Simulation summary

We ran DFT-PBEsol on intermetallic SmCo₂Al₃ (space group P6/mmm, hexagonal) and found that its cell volume per atom is 15.8 Å3/atom.